Calculated properties

compound; symmetry; method; remark; result; experiment
aluminum titanium oxide (AlTi3O6); R-3; r2SCAN meta-GGA; -; "largest atomic moment 0.67 μB; magnetisation 0.00 T; lead of parallel spins over the best other order -2 meV per magnetic atom"; -
RbKLi2Mn4As4; Cm; r2SCAN meta-GGA; -; "largest atomic moment 3.94 μB; magnetisation 0.00 T; lead of parallel spins over the best other order -362 meV per magnetic atom"; -
Ca3Gd9Al13Si7O44N4; C2; r2SCAN meta-GGA; the magnetic order is undecided; largest atomic moment 6.87 μB; -
Th2Zn17-type Y2Co17; -; r2SCAN meta-GGA; -; "largest atomic moment 1.97 μB; magnetisation 1.41 T; size of the spin polarisation at Fermi level 66 %; lead of parallel spins over the best other order 98 meV per magnetic atom"; saturation magnetisation = 1.26 T (Th2Zn17 type)
Pa-Hf-Cu-Au compound Pa3HfCu2Au6; P6/mmm; r2SCAN meta-GGA; the magnetic order is undecided; "largest atomic moment 0.81 μB; magnetisation 0.16 T; size of the spin polarisation at Fermi level 2 %; lead of parallel spins over the best other order 2 meV per magnetic atom"; -
Co4Al2CAs; P4mm; r2SCAN meta-GGA; the magnetic order is undecided; "largest atomic moment 0.70 μB; magnetisation 0.16 T; size of the spin polarisation at Fermi level 10 %; lead of parallel spins over the best other order 1 meV per magnetic atom"; -
calcium bismuth iron oxide (Ca3Bi2Fe2O9); Cmc21; r2SCAN meta-GGA; -; "largest atomic moment 3.60 μB; magnetisation 0.00 T; lead of parallel spins over the best other order -353 meV per magnetic atom"; -
Nb29N50; Amm2; r2SCAN meta-GGA; the magnetic order is undecided; "largest atomic moment 0.56 μB; magnetisation 0.04 T; size of the spin polarisation at Fermi level 28 %"; -
scandium carbide (Sc3C2); Fddd; r2SCAN meta-GGA; the magnetic order is undecided; "largest atomic moment 0.08 μB; magnetisation 0.15 T; size of the spin polarisation at Fermi level 34 %"; -
Cs16Ag7Bi8RhBr48; I4/m; HSEsol; the magnetic order is undecided; "largest atomic moment 1.50 μB; magnetisation 0.01 T"; -
vanadium sulfide (VS); Cmcm; r2SCAN meta-GGA; -; "largest atomic moment 2.29 μB; magnetisation 0.00 T; lead of parallel spins over the best other order -290 meV per magnetic atom"; -
manganese arsenide (Mn5As4); P-43m; r2SCAN meta-GGA; -; "largest atomic moment 4.24 μB; magnetisation 0.77 T; size of the spin polarisation at Fermi level 100 %"; -